Simulation summary

We ran HSE on Li on Ga's site next to Si on Ga's site in beta-Ga2O3 in C2/m (charge +1, spin 1, on the Ga site with 4 O at a mean 1.84 Å and the Ga site with 4 O at a mean 1.84 Å, about C1 symmetry, nucleus: Li with 4 O at 1.84 to 1.97 Å, part of the defect, 1.97 Å from the atom with the most spin) and found that its ⁷Li isotropic hyperfine coupling constant is -2.84 MHz, its anisotropic ⁷Li hyperfine constant b (A∥ = a + 2b) is -1.53 MHz, its quadrupole coupling constant χ(⁷Li) is -0.14 MHz, its ∫(ρ↑ − ρ↓) dV over the atom's Voronoi cell is -0.004 electrons, its site-projected net spin of s character (PAW sphere) is -0.001 electrons and its p-orbital spin population in the atom's PAW sphere is -0.002 electrons.
We ran HSE on the As-Li pair (AsN–LiGa) in wurtzite GaN (charge -1, spin 1/2, about C3v symmetry, nucleus: Li with 3 N at 1.96 Å, 1 As at 2.39 Å and 3 Ga at 2.64 Å, part of the defect, 2.39 Å from the atom with the most spin) and found that its ⁷Li isotropic hyperfine coupling constant is -4.43 MHz, its anisotropic ⁷Li hyperfine constant b (A∥ = a + 2b) is 2.12 MHz, its quadrupole coupling constant χ(⁷Li) is -0.40 MHz, its asymmetry parameter of the electric-field-gradient (EFG) tensor is 0.00, its ∫(ρ↑ − ρ↓) dV over the atom's Voronoi cell is 0.042 electrons and its site-projected net spin of s character (PAW sphere) is -0.001 electrons.